Simulation summary

Nb3Mo2Ru [Cmmm, orthorhombic]
functional: r2SCAN
volume-normalized absorption cross section of a small nanosphere in water (400–700 nm): 9.7 μm²/μm³
volume-normalized absorption cross section of a small nanosphere in water (700–1350 nm): 3.0 μm²/μm³

Mn5Sb [Cmmm, orthorhombic]
functional: r2SCAN
volume-normalized absorption cross section of a small nanosphere in water (400–700 nm): 15 μm²/μm³
volume-normalized absorption cross section of a small nanosphere in water (700–1350 nm): 6.3 μm²/μm³

Mg10Ag3Ga3 [P-62m]
functional: r2SCAN
volume-normalized absorption cross section of a small nanosphere in water (400–700 nm): 8.2 μm²/μm³
volume-normalized absorption cross section of a small nanosphere in water (700–1350 nm): 2.1 μm²/μm³

CoMn2S4 [Fd-3m, cubic]
functional: r2SCAN
volume-normalized absorption cross section of a small nanosphere in water (400–700 nm): 15 μm²/μm³
volume-normalized absorption cross section of a small nanosphere in water (700–1350 nm): 11 μm²/μm³

Nb6C5O [C2/m, monoclinic]
functional: r2SCAN
volume-normalized absorption cross section of a small nanosphere in water (400–700 nm): 21 μm²/μm³
volume-normalized absorption cross section of a small nanosphere in water (700–1350 nm): 4.1 μm²/μm³

LaMgPdAg [R3m, rhombohedral]
functional: r2SCAN
volume-normalized absorption cross section of a small nanosphere in water (400–700 nm): 28 μm²/μm³
volume-normalized absorption cross section of a small nanosphere in water (700–1350 nm): 5.3 μm²/μm³

Ce3MnBi5 [P63/mcm]
functional: r2SCAN+rVV10
volume-normalized absorption cross section of a small nanosphere in water (400–700 nm): 14 μm²/μm³
volume-normalized absorption cross section of a small nanosphere in water (700–1350 nm): 5.1 μm²/μm³

Ti2Rh [Cmcm, orthorhombic]
functional: r2SCAN
volume-normalized absorption cross section of a small nanosphere in water (400–700 nm): 13 μm²/μm³
volume-normalized absorption cross section of a small nanosphere in water (700–1350 nm): 3.4 μm²/μm³

CaCo2N2 [I4/mcm, tetragonal]
functional: r2SCAN
volume-normalized absorption cross section of a small nanosphere in water (400–700 nm): 11 μm²/μm³
volume-normalized absorption cross section of a small nanosphere in water (700–1350 nm): 3.7 μm²/μm³

AgMnOSe [P4/nmm, tetragonal]
functional: r2SCAN
volume-normalized absorption cross section of a small nanosphere in water (400–700 nm): 7.0 μm²/μm³
volume-normalized absorption cross section of a small nanosphere in water (700–1350 nm): 27 μm²/μm³

LiMgPtSb [F-43m]
functional: r2SCAN
volume-normalized absorption cross section of a small nanosphere in water (400–700 nm): 10 μm²/μm³
volume-normalized absorption cross section of a small nanosphere in water (700–1350 nm): 4.7 μm²/μm³

Sc4BSe3 [Cmmm, orthorhombic]
functional: r2SCAN
volume-normalized absorption cross section of a small nanosphere in water (400–700 nm): 16 μm²/μm³
volume-normalized absorption cross section of a small nanosphere in water (700–1350 nm): 7.3 μm²/μm³

Ti2NbGa [P4/mmm]
functional: r2SCAN
volume-normalized absorption cross section of a small nanosphere in water (400–700 nm): 12 μm²/μm³
volume-normalized absorption cross section of a small nanosphere in water (700–1350 nm): 4.0 μm²/μm³

Mo3Al2Ge4 [C2, monoclinic]
functional: r2SCAN
volume-normalized absorption cross section of a small nanosphere in water (400–700 nm): 7.5 μm²/μm³
volume-normalized absorption cross section of a small nanosphere in water (700–1350 nm): 2.3 μm²/μm³

Ag4Au4Sn [I4/mmm, tetragonal]
functional: r2SCAN
volume-normalized absorption cross section of a small nanosphere in water (400–700 nm): 26 μm²/μm³
volume-normalized absorption cross section of a small nanosphere in water (700–1350 nm): 2.1 μm²/μm³

CaZn6Si2 [P4/mmm, tetragonal]
functional: r2SCAN
volume-normalized absorption cross section of a small nanosphere in water (400–700 nm): 9.8 μm²/μm³
volume-normalized absorption cross section of a small nanosphere in water (700–1350 nm): 4.3 μm²/μm³

Sc3Mo [Pnma, orthorhombic]
functional: r2SCAN
volume-normalized absorption cross section of a small nanosphere in water (400–700 nm): 13 μm²/μm³
volume-normalized absorption cross section of a small nanosphere in water (700–1350 nm): 3.6 μm²/μm³

Sr3Au2In4 [C2/m]
functional: r2SCAN
volume-normalized absorption cross section of a small nanosphere in water (400–700 nm): 22 μm²/μm³
volume-normalized absorption cross section of a small nanosphere in water (700–1350 nm): 5.0 μm²/μm³

YScMg2Au4 [R-3m, rhombohedral]
functional: r2SCAN
volume-normalized absorption cross section of a small nanosphere in water (400–700 nm): 31 μm²/μm³
volume-normalized absorption cross section of a small nanosphere in water (700–1350 nm): 3.0 μm²/μm³

Sc3InO2 [Pmmn]
functional: r2SCAN
volume-normalized absorption cross section of a small nanosphere in water (400–700 nm): 17 μm²/μm³
volume-normalized absorption cross section of a small nanosphere in water (700–1350 nm): 5.0 μm²/μm³

Ta3W3B4 [Amm2, orthorhombic]
functional: r2SCAN
volume-normalized absorption cross section of a small nanosphere in water (400–700 nm): 11 μm²/μm³
volume-normalized absorption cross section of a small nanosphere in water (700–1350 nm): 4.5 μm²/μm³

Ca2RhCu3 [R-3m, rhombohedral]
functional: r2SCAN
volume-normalized absorption cross section of a small nanosphere in water (400–700 nm): 20 μm²/μm³
volume-normalized absorption cross section of a small nanosphere in water (700–1350 nm): 5.1 μm²/μm³

YZrRu2 [P4/mmm]
functional: r2SCAN
volume-normalized absorption cross section of a small nanosphere in water (400–700 nm): 13 μm²/μm³
volume-normalized absorption cross section of a small nanosphere in water (700–1350 nm): 6.6 μm²/μm³

NbO2 [P-1, triclinic]
functional: r2SCAN
volume-normalized absorption cross section of a small nanosphere in water (400–700 nm): 14 μm²/μm³
volume-normalized absorption cross section of a small nanosphere in water (700–1350 nm): 10 μm²/μm³